HI on the Si-terminated RhSi(011) surface (MnP type, axes b < a < c) with a precoverage of 8.8 I per nm², 1.58 nm² cell
functional: rev-vdW-DF2
intra-adsorbate I–H bond length: 1.65 angstrom